{"formula": "HfTe2", "sg": "#186", "xc": "rVV10", "lowest optical phonon at the zone centre (negative if imaginary) [cm⁻¹]": 16.52}
{"formula": "epsilon-NTi2", "sg": "#136", "xc": "DFT-LDA", "calculated band gap [eV]": 0.0}
{"formula": "L12 MnNi3", "sg": "#221", "case": "+1% uniaxial strain parallel to [001]", "xc": "HISS", "remark": "doubtful: the run may have ended in a false, metastable or unconverged electronic or spin state", "net magnetic moment [μB/atom]": 1.5, "lab value": "unstrained MnNi3 (Cu3Au(L1_2) type, ordered, Pm-3m): saturation moment per atom = 1.1 μB (extrapolated to 0 K, highest reported value)"}
{"formula": "O6PbRuSc2", "sg": "#146", "xc": "MACE-MPA-0 (machine-learned potential)", "formation energy [eV/atom]": -2.3}
{"formula": "MoB3", "sg": "R-3m", "case": "+1.6% biaxial strain in the (0001) plane", "xc": "GGA-PBEsol", "lowest optical phonon at the zone centre (negative if imaginary) [cm⁻¹]": 246.2}
{"formula": "Bi3Cd4Cs", "sg": "#123", "xc": "PET-MAD-S 1.6 (machine-learned potential)", "shear modulus (Hill average) [GPa]": 10.19, "Young's modulus (Hill average) [GPa]": 26.37, "elastic constant C11 [GPa]": 45.27, "elastic constant C12 [GPa]": 8.58, "elastic constant C13 [GPa]": 15.62, "elastic constant C33 [GPa]": 25.87}
{"formula": "W2VSi2Ge", "sg": "Cmmm", "case": "on the lattice of Ti2VSi2Ge", "xc": "r²SCAN", "mean distance to the nearest neighbour [Å]": 2.542, "mean distance from the W site to its 12 nearest neighbours [Å]": 2.772}
{"formula": "Al2Br6Pb", "sg": "#146", "xc": "HSEsol", "calculated smallest direct gap [eV]": 3.397}
{"formula": "SrRuIrAs2", "sg": "I-4m2", "xc": "DFT-LDA", "formation energy [eV/atom]": -0.6}
{"formula": "Cu3TaTi4", "sg": "#123", "xc": "r²SCAN", "remark": "without LO-TO splitting", "highest zone-center phonon frequency [cm-1]": 235}
{"formula": "Ag2Cl6NaSc", "sg": "#146", "case": "+0.75% (0001) biaxial strain", "xc": "r²SCAN", "static dielectric constant": 9}
{"formula": "NPdZn3", "sg": "#221", "case": "with the lattice vectors of PdCu3N", "xc": "HSE12s+SOC", "density of states within about 0.2 eV of the Fermi level [states/eV per atom]": 0.275}
{"formula": "cinnabar (HgS)", "sg": "P3221", "xc": "r2SCAN+D3(BJ)", "lattice constant a [Å]": 4.179, "lattice constant c [Å]": 9.550, "density [g/cm³]": 8.025, "mean distance to the nearest neighbour [Å]": 2.380, "shortest distance from S to its first shell of neighbours [Å]": 2.380, "longest distance from S to its first shell of neighbours [Å]": 2.380, "lab value": "a = 4.149, c = 9.495 Å (cinnabar, 298 K, X-ray diffraction), density = 8.1 g/cm³ (cinnabar)"}
{"formula": "CCu2Ni6", "sg": "#225", "case": "with the lattice vectors of Ni6Zn2C", "xc": "GGA-PBEsol", "density of states within about 0.2 eV of the Fermi level [states/eV per atom]": 1.081}
{"formula": "GeO6Sn2Sr", "sg": "#44", "xc": "GGA-PBEsol", "remark": "doubtful: this method may have relaxed the cell to another structure than the given one", "mean electron effective mass [m_e]": 0.86}
{"formula": "Bi2Se5Sn", "sg": "#1", "xc": "TM", "calculated band gap [eV]": 1.0}
{"formula": "Ru3Ti2", "sg": "#139", "xc": "HSE", "remark": "doubtful: it includes the strain energy of another functional's geometry", "formation energy [eV/atom]": -0.7}
{"formula": "SSe2Sr3", "sg": "#164", "xc": "PBE0", "calculated band gap [eV]": 3.7}
{"formula": "Mg2SiGeO6", "sg": "C2/m", "xc": "HSE", "density [g/cm³]": 4.749, "mean distance to the nearest neighbour [Å]": 1.866, "lattice constant a [Å]": 9.213, "lattice constant b [Å]": 2.743, "lattice constant c [Å]": 6.791, "β of the conventional cell [°]": 91.51}
{"formula": "CaLaZn", "sg": "I4mm", "xc": "HSE", "volume [Å³/atom]": 32}
{"formula": "Al2CuTi", "sg": "#99", "xc": "LAK", "remark": "doubtful: it includes the strain energy of another functional's geometry", "formation energy [eV/atom]": -0.2}
{"formula": "K4Sb2Zn", "sg": "#166", "case": "+2% (10-10) biaxial strain", "xc": "vdW-DF-cx", "volume [Å³/atom]": 43}
{"formula": "SnTi3", "sg": "#221", "case": "-1.6% (001) biaxial strain", "xc": "PET-OMat-S (machine-learned potential)", "lowest optical phonon at the zone centre (negative if imaginary) [cm⁻¹]": 138.4}
{"formula": "beta-N4Si3", "xc": "DD-RSH-CAM", "calculated smallest direct gap [eV]": 7.239, "lab value": "N4Si3 (c (cubic), Fd-3m): band gap = 4.8 eV"}